crystal & space group & functional & remark & result \\
\hline
HfCs$_2$Se$_3$ & #63 & HSE06 hybrid DFT & - & density 4.961 g/cm³; mean nearest-neighbour (NN) spacing 2.927 Å; unit-cell edge length a 13.36 Å; unit-cell parameter b 9.554 Å; unit-cell edge length c 7.148 Å; avg. NN distance at the Hf site (5 neighbors) 2.608 Å \\
dimanganese antimonide (Mn$_2$Sb) & #129 & r2SCAN meta-GGA & not the ground state; doubtful & lowest Γ-point phonon frequency excluding acoustic modes (imaginary reported as negative) 75.28 cm^-1 \\
Al$_4$IrSrSi$_2$ & #123 & r²SCAN+SOC & - & formation energy per atom -0.61 eV atom⁻¹ \\
NaICl$_2$ & #194 & GAM & - & direction-averaged hole mass m$_h$ (harmonic mean) 1.361 m0; C11 17.68 GPa; C12 8.12 GPa; C13 12.98 GPa; C33 53.35 GPa \\